heterobilayer with GaSe-structured AlTe on top of polar α-In2Se3, 1×1 on 1×1 cells, the polar layer strained to fit, the polar layer's dipole towards GaSe-type AlTe, which lies on its fourfold side by rev-vdW-DF2 (remark: not checked against measurements) → interlayer BE 16.49 meV/Å^2, vertical separation between the closest atomic planes of neighboring layers 3.160 angstrom, V(top vacuum) − V(bottom vacuum) 1.306 V
Si-Si oxidation in SiH(GeH3)2-SiH3 (SiGe model cluster) by H2O2(aq), 3 additional explicit water molecules, 1 M etchant, single-step oxidation by ωB97M-V/C-PCM//B3LYP-D4 (remark: this method missed its lab check) → ΔGRC relative to isolated reactants (T = 25 °C) 47.0 kJ/mol, Gibbs energy of the transition state relative to the separated reactants (2 Si-O bonds form, Si-Si breaks, O-O breaks and 4 H transfers, 25 °C) 145.3 kJ/mol, Gibbs free energy change from the separated reactants to the product complex at 25 °C -445.0 kJ/mol
gas-phase reaction SiH2Cl2 → SiCl2 + H2 by PBE0-D3(BJ) → modulus of the imaginary harmonic frequency of the transition structure 1400 cm^-1, shortest Si-H distance in the transition state (breaking bond) 1.499 Å, longest Si-H distance in the transition state (breaking bond) 1.697 Å, forming H-H bond length in the transition state 1.194 angstrom
gaseous Mo(NtBu)(OH)2, name: (tert-butylimido)dihydroxomolybdenum by ωB97M-V without VV10//ωB97X-D3(BJ) (remark: not checked against measurements; a ground state's spin is unsure) → orientationally averaged static electronic polarizability 17.0 Å3
α-cristobalite SiO2(101) at a single-silanol coverage of 4.9 groups/nm², etch step (*O)3Si(NH2) + HF(g) + H2O(g) → (*O)2SiF(NH2) + *OH + H2O(g) (HF breaking the Si-O back bond, with H2O as the proton's relay), 1.63 nm² slab model by r2SCAN+rVV10 → calculated electronic band gap of the thin slab prior to the step, with surface states included 6.04 eV, calculated electronic gap of the thin product slab (surface states included, no gas-phase products present) 6.24 eV
atomic C adsorbed on Ru(0001) by rev-vdW-DF2 (remark: this method missed its lab check) → formation energy w.r.t. CH4(g) + H2(g) 1.10 eV
Si2H6 on the Si-terminated tetragonal MoSi2(112) surface at an initial O coverage of 7.3 atoms/nm², lateral cell area: 1.24 nm² by RPBE//rev-vdW-DF2 (remark: the same calculation in rev-vdW-DF2 missed its lab check on clean surfaces; the surface itself rearranges; the layer rearranges into a lower form than its reference; may include a further rebuilding of the surface) → adsorption energy E_ads (negative = bound) 0.15 eV, coverage-induced change in adsorption energy from the clean surface (positive if weaker) -0.06 eV
cyclo-C(CH2)CHCHCHCH adsorbed on Rh(211) by r2SCAN+rVV10//rev-vdW-DF2 (remark: the same calculation in rev-vdW-DF2 missed its lab check; the slab's lower magnetic state isn't used) → adsorption energy E_ads (negative = bound) -4.19 eV, formation energy w.r.t. CH4(g) + H2(g) 4.64 eV
beta-Ga2O3 (C2/m), interstitial H, charge +1, no free-carrier scattering, 1e20 defects/cm³, averaged over directions by PBEsol (partly with r2SCAN force constants) + T-matrix and Boltzmann transport (remark: the same calculation in r2SCAN missed its lab check on dopants that give free carriers; the defect's scattering is probably a little low; rough, as an atom is too loosely held to be harmonic) → lattice thermal conductivity at room temperature with defect scattering from force-constant changes only (defect mass neglected) 14.8 W/m·K
the product complex of the gas-phase ligand exchange Rh(acac)3 + BH3 → RhH(acac)2 + BH2OC(CH3)(CHC(CH3)(O)), singlet; acac: acetylacetonate by ωB97X-D3(BJ) → boron–oxygen distance for the bond that the reaction forms 1.53 angstrom, B-O MBO (bond formed on reaction) 1.57
4H-silicon carbide (P63mc), H_i by r2SCAN with HSE06 band edges (remark: a lower state may be missing) → highest stable charge q 1 e, lowest value of q among the stable charge states -1 e
As2Se3 (arsenic selenide) (C2/m), C_i, using elemental reference phases for the atomic chemical potentials by hybrid DFT (HSE06) (remark: a lower state may be missing; not checked against measurements) → midgap formation energy 3.14 eV, defect charge state q (EF at midgap) -2 e, charge-state +4 formation energy (EF at the VB maximum) 1.98 eV, charge-state +2 formation energy (EF at the VB maximum) 2.17 eV, charge-state -2 formation energy (EF at the VB maximum) 4.16 eV
bare (100) face of TiN, C atom (bonded to 3 H and C) of intact adsorbed EtOH, surface coverage 0.86 nm⁻² by RPBE ΔSCF on r2SCAN+rVV10 geometries (remark: its lab check passed, but had no case like this; the hole is probably overscreened in this small cell) → C 1s binding energy (referenced to the Fermi level, calibrated to one measured line) 286.33 eV
bare Mo(110), reaction MoCl5 → MoCl4* + Cl* at a full inhibitor layer of 1,3-dimethylimidazol-2-ylidene (bound by IMe → C5H7N2* + ½ H2; 2.6 per nm²), less one molecule per cell,, 1.54 nm² cell, gas at 10 Pa by transition-state theory on rev-vdW-DF2//r2SCAN+rVV10 (remark: not checked against measurements; the product can fall back, so it assumes a further step that takes 1 s; with estimated vibrations) → common logarithm of the net per-site reaction rate in s⁻¹ at 250 °C, competition from other reactions ignored 1.5, common logarithm of the net per-site reaction rate in s⁻¹ at 400 °C, competition from other reactions ignored 1.1, common logarithm of the net per-site reaction rate in s⁻¹ at 550 °C, competition from other reactions ignored 0.9
CH3CCCCH3* → CH3CC* + CH3C* on Al-terminated RuAl(100) by rev-vdW-DF2 (remark: not checked against measurements) → energy of reaction with all species adsorbed separately 1.13 eV
an isolated pair of neutral Se and La atoms, lowest electronic state found, head-on collision, by centre-of-mass energy by scalar-relativistic MP2 (remark: not checked against measurements) → minimum internuclear distance at a collision energy of 1 eV 1.911 angstrom, minimum internuclear distance at a collision energy of 3 eV 1.854 angstrom, minimum internuclear distance at a collision energy of 10 eV 1.716 angstrom, minimum internuclear distance at a collision energy of 100 eV 1.213 angstrom, minimum internuclear distance at a collision energy of 300 eV 0.935 angstrom, minimum internuclear distance at a collision energy of 3000 eV 0.4812 angstrom
W (Im-3m), under a constant hydrostatic tension of 2 GPa, in tension along [100], other stresses relaxed, stress and strain counted from the hydrostatic state by DFT (r2SCAN) → strain perpendicular to both the pulling direction and [010] at 1% axial extension -0.3 %, strain perpendicular to both the pulling direction and [010] at 2.5% axial extension -0.6 %, strain perpendicular to both the pulling direction and [010] at 5% axial extension -1.3 %, strain perpendicular to both the pulling direction and [010] at 7.5% axial extension -2.0 %, strain perpendicular to both the pulling direction and [010] at 10% axial extension -2.7 %, strain perpendicular to both the pulling direction and [010] at 12.5% axial extension -3.5 %
gas-phase DEA reaction CoOBr + e⁻ → CoBr⁻ + O by ωB97M-V//ωB97X-D3(BJ) (remark: not checked against measurements; unsure, as CCSD(T) disagrees; a ground state's spin is unsure) → thermodynamic energy threshold E_thr at 0 K 2.42 eV
isolated neutral V–W diatomic system, lowest electronic state found, head-on collision, vs. center-of-mass energy by scalar-relativistic MP2 (remark: not checked against measurements; lacks spin-orbit coupling, which matters here; far from CCSD(T), as second order isn't enough) → minimum internuclear distance at a collision energy of 1 eV 1.425 angstrom, minimum internuclear distance at a collision energy of 3 eV 1.401 angstrom, minimum internuclear distance at a collision energy of 10 eV 1.335 angstrom, minimum internuclear distance at a collision energy of 30 eV 1.217 angstrom
amorphous Si3N4 with 4.3 NH2/nm² and 4.3 NH/nm², band of the Si-N stretch of NH2 bonded to Si (mixed with the motion of the slab's own bonds; wag of NH2 bonded to Si; 6 modes per cell), A_cell = 1.2 nm² by DFT-PBEsol (remark: not checked against measurements; one small patch, and a learned potential made the glass) → infrared band strength per cell for out-of-plane polarisation 110 km/mol
gas-phase reaction NbOCl3 → NbOCl2 + Cl by a collision-limit estimate on PBE0-D3(BJ) (remark: not checked against measurements) → upper limit of log10 k∞ (k∞ in s⁻¹) at 200 °C -30.4, upper limit of log10 k∞ (k∞ in s⁻¹) at 300 °C -22.0, upper limit of log10 k∞ (k∞ in s⁻¹) at 400 °C -16.1
amorphous InGaZnO4 (a-InGaZnO4), Zn atom (neighbours O at 1.92, 2.08 and 2.13 Å; H at 1.63 Å; nearest metal Ga at 3.14 Å; 1.63 Å from the defect) at interstitial H (charge -1; as H on metal; nearest metals Zn at 1.6 Å, Ga at 1.9 Å, Zn at 2.7 Å, Zn at 3.0 Å and Zn at 3.6 Å) by LAK on r2SCAN geometries (remark: such values missed their lab check; a learned potential made the glass; usually not the lowest form at this charge) → C_Q (e²qQ/h) of ⁶⁷Zn -28.2 MHz, EFG tensor asymmetry 0.38
hydrolytic cleavage of the gallium–oxygen bond of the Ga2O3 model compound Ga(OH)2(H2O)-OGa(OH)2(H2O) facilitated by aqueous NH3, hydrolysis reaction, 3 additional explicit waters, etchant concentration 1 mol/L by PBE0-D3(BJ)/SMD//B3LYP-D4 (remark: this method missed its lab check; the change with temperature is unreliable; the metal has fewer neighbors than in many solids, so may react far more easily than its film; the metal may hold too few waters; ωB97M-V's barriers on metals are below measured ones; forms with a further bridge, which can be much lower, were left out) → base-10 logarithm of the per-bond Eyring rate in s⁻¹ at 80 °C and an etchant concentration of 1 mol L⁻¹ 7.7
the reaction Ni(PF3)2* → Ni(PF3)* + PF3* on Al/Ni-terminated NiAl(110) by r2SCAN+rVV10//rev-vdW-DF2 (remark: this method puts whole depositions too far uphill) → energy of reaction with all species adsorbed separately 0.35 eV